formula; symmetry; method; result
NiK2Se2; No. 72; DFT-r2SCAN; "density 3.42 g/cm3; energy relative to competing phases 7 meV atom⁻¹; atomization energy per atom 3.24 eV/atom"
BaLuScO4; C2/m; DFT-PBEsol; density 7.12 g/cm3
Ba2CdAs2; Cmc21; r2SCAN+rVV10; "density 5.53 g/cm3; energy relative to competing phases -60 meV atom⁻¹; atomization energy per atom 3.54 eV/atom"
RhRbTe3; No. 194; r2SCAN+rVV10; "density 6.11 g/cm3; energy relative to competing phases 215 meV atom⁻¹; atomization energy per atom 3.32 eV/atom; density of states at the Fermi energy 0.62 per eV per atom"
CrLi2SiO4; No. 112; r2SCAN+U; "density 3.32 g/cm3; energy relative to competing phases 110 meV atom⁻¹"
PdCo2F6; No. 162; r2SCAN+U; "density 5.07 g/cm3; energy relative to competing phases 18 meV atom⁻¹"
PtRhAs; No. 62; DFT-r2SCAN; "density 13.26 g/cm3; atomization energy per atom 4.94 eV/atom; density of states at the Fermi energy 0.28 per eV per atom"
Co3Fe3LiP4; No. 187; DFT-r2SCAN; "density 6.26 g/cm3; atomization energy per atom 4.44 eV/atom; density of states at the Fermi energy 0.232 per eV per atom"